Calculated properties

[hybrid DFT (HSE06)] Ga1 N1, Mn_Ga-V_Ga complex, charge -3, spin 2, about Cs symmetry, nucleus: Mn with 4 N at 1.83 to 2.07 Å, part of the defect and with the most spin (remark: transition-metal guests' couplings missed their lab check; may be spin-contaminated; the orbital term is left out, and may be large): manganese-55 hyperfine tensor eigenvalue closest to zero = -85.2 MHz, principal value of A(⁵⁵Mn) with the second-largest magnitude = -85.8 MHz, largest-magnitude principal value of the ⁵⁵Mn hyperfine tensor = -143 MHz, ⁵⁵Mn A_iso (core-polarisation contribution) = -245 MHz
[hybrid DFT (HSE06)] rutile TiO2 (P42/mnm), Mn on Ti's site, charge +1, spin 2, about C1 symmetry, nucleus: Mn with 6 O at 1.86 to 1.96 Å, part of the defect and with the most spin (remark: transition-metal guests' couplings missed their lab check; a lower, rearranged state exists; the orbital term is left out, and may be large): manganese-55 hyperfine tensor eigenvalue closest to zero = -98.1 MHz, principal value of A(⁵⁵Mn) with the second-largest magnitude = -104 MHz, largest-magnitude principal value of the ⁵⁵Mn hyperfine tensor = -107 MHz, ⁵⁵Mn A_iso (core-polarisation contribution) = -185 MHz